DFT results

* amorphous InGaZnO4 of low density (4.75 g/cm³), O atom (bonded to 1 Ga and 2 Zn; 3.02 Å from the defect) at an O vacancy holding one H (charge -1; as H on metal; the missing O was bonded to 2 In and 1 Zn; nearest metals Zn at 1.8 Å, In at 2.3 Å, In at 2.3 Å, Ga at 3.2 Å and Ga at 3.7 Å): r2SCAN meta-GGA (remark: not checked against measurements; a learned potential made the glass; metals trap two of the electrons, and in HSE06 such forms are almost never as stable as charge +1; without the cell's charged background, about 0.2 eV higher per unit of positive charge; with the core hole its sign may differ) initial-state O 1s binding-energy shift (relative to its element's mean in the defect-free film) -0.15 eV, initial-state O 1s binding-energy shift (relative to the same atom without the defect) -0.04 eV